First-principles data

- C16H8Br2P2O2 (space group P21/c): HSE06+D3 (remark: doubtful: the cells may differ in a second way, such as a distortion that only some of them made, so their differences needn't come from the stated change) calculated density 2.093 g/cm3, mean distance to the closest neighbouring atom 1.266 Å, lattice constant a 12.26 Å, lattice parameter b 4.530 Å, lattice parameter c 13.93 Å, conventional unit-cell parameter β 111.3 degrees
- Cu2SiTe3 (space group Cm), Cm order: r2SCAN calculated density 5.681 g/cm3, mean distance to the closest neighbouring atom 2.526 Å, lattice constant a 7.340 Å, lattice parameter b 12.60 Å, lattice parameter c 7.222 Å, conventional unit-cell parameter β 109.6 degrees; vs observed: Cu2SiTe3 (cubic): density = 5.47 g/cm³ (possibly tetragonal)
- TaWIrPt5 (space group Amm2): r2SCAN calculated density 20.79 g/cm3, mean distance to the closest neighbouring atom 2.730 Å, lattice constant a 4.581 Å, lattice parameter b 5.530 Å, lattice parameter c 9.665 Å, ⟨d⟩ from the Pt site to its 12 NNs 2.791 Å
- Ba2MgCdAs4 (space group I-4m2): r2SCAN calculated density 5.446 g/cm3, mean distance to the closest neighbouring atom 2.948 Å, lattice constant a 4.255 Å, lattice parameter c 23.95 Å, ⟨d⟩ from the Cd site to its 8 NNs 2.859 Å